First-principles data

- (101) Al5 Mg1 Sc4 surface [P4/mmm], 9.3 Å thick: HSE06 calculated bandgap 0.0 eV
- (001) antiferroelectric KCN surface, 21.1 Å thick: r²SCAN calculated bandgap 5.1 eV